Simulation summary

BaPdAl4 (space group Pmma) by DFT (r2SCAN) -> Ba 5d contribution to N(EF) in states per eV per Ba atom 0.32, Pd 4d contribution to N(EF) in states per eV per Pd atom 0.11, Al 3p contribution to N(EF) in states per eV per Al atom 0.21
Y3Co7B2 (space group P63/mmc) by DFT (r2SCAN) -> largest sphere-integrated spin magnetisation 1.74 μ_B, mean spin-splitting energy over the uppermost 1 eV of the occupied bands 0.018 eV, average spin splitting in the lowest 1 eV of unoccupied states 0.016 eV, max. current spin polarization P_max 0.0 %, energy of the lowest competing magnetic order relative to the lowest altermagnetic order 0.0 meV per magnetic atom
Sr2Pt7AlAs3 (space group I-4m2) by DFT (r2SCAN) -> hyperbolic spectral bandwidth Δ(ħω) 0.00 eV, mean imaginary dielectric constant ε₂ due to interband transitions at wavelengths of 800 to 2500 nm 37
Rb2Cu2CdCl6 (space group C2/m) by r2SCAN+rVV10 -> V/N 26 A^3/atom